DFT results

| crystal | space group | case | method | remark | ionization energy [eV] |
|---|---|---|---|---|---|
| BaMgSi | Pnma | (010) surface, 9.5 Å film | LDA | - | 3.15 |
| Ag2SnSe3 | Fdd2 | (010) surface, 6.4 Å film | HSE06 | - | 5.75 |
| FrH5Rb4 | Immm, #71 | (100) facet, 6.4 Å thick | MVS | - | 3.19 |
| Zr2TiS4Se2 | Cm | sheet, 1 layer | LDA | - | 6.06 |
| HfS2Cl2 | - | I substituting for Cl in a sheet, 1 in 12 | r2SCAN | - | 6.30 |
| CaO5Sr4 | I4/m, #87 | (001) facet, 5.1 Å thick | HSE06 | - | 4.29 |
| AlAs3Ga2 | C2, #5 | (100) facet, 18.0 Å thick | LDA | - | 5.20 |
| Se3Y2 | C2/c, #15 | (010) facet, 12.0 Å thick | WC | - | 5.50 |
| N2OZr2 | I4/mmm, #139 | (101) facet, 11.3 Å thick | r2SCAN | - | 5.06 |
| ZrICl | C2/m | sheet, 1 layer | r2SCAN+D3(BJ) | - | 4.33 |
| CdNa2STe | P3m1, #156 | (11-20) facet, 9.1 Å thick | r2SCAN | - | 4.86 |
| SrCaNF | R3m | (11-20) surface, 10.8 Å film | HSE06 | - | 3.01 |
| MgO2Zn | P4/nmm, #129 | (100) facet, 4.5 Å thick | r2SCAN | - | 4.37 |
| HfTiS2Se2 | Pm | sheet, 2 layers | r2SCAN+D3(BJ) | - | 5.79 |
| BiScTe3 | R3m, #160 | free-standing 2D crystal, 2-layer | HSE06+D3 | doubtful | 5.54 |
| Al2BaS4 | P4/nbm, #125 | (100) facet, 7.7 Å thick | HISS+SOC | - | 7.43 |
| BeCd3S4 | I-42m, #121 | (100) facet, 8.4 Å thick | PBEsol | - | 6.09 |
| AlBCu2S4 | I-4, #82 | (100) facet, 7.6 Å thick | r2SCAN+rVV10 | - | 5.70 |
| VPO5 | - | sheet | PBEsol+U | - | 7.64 |
| GeMgSr | Pnma, #62 | (100) facet, 7.8 Å thick | r2SCAN | - | 3.40 |
| Cu2HfS3 | P21/m, #11 | (010) facet, 7.3 Å thick | r2SCAN+D3(BJ) | - | 5.33 |
| Hf4S10Zr | C2/m, #12 | free-standing 2D crystal, 1-layer-thick film | HSE06+D3 | - | 7.01 |
| ZrTeS4 | P2/m | sheet, 4 layers | EV93 | - | 5.57 |
| Ba3Bi4In2 | C2/m, #12 | (010) facet, 4.9 Å thick | r2SCAN | - | 3.03 |